Q: What does DD-PBE0 on HSE06 geometries give for the complex formed by a N self-interstitial and a Si-for-Al substitution in AlN (charge +1, spin 1/2, about Cs symmetry, nucleus: N with 1 N at 1.35 Å and 3 Al at 1.88 to 1.96 Å, 1.35 Å from the atom with the most spin)?
A: The isotropic hyperfine parameter A_iso of ¹⁴N is 8.14 MHz, the axial part b of the ¹⁴N hyperfine interaction (A∥ = a_iso + 2b) is 18.3 MHz, the ¹⁴N nuclear quadrupole coupling constant is -4.43 MHz and the net unpaired spin inside the atomic Voronoi polyhedron is 0.325 electrons.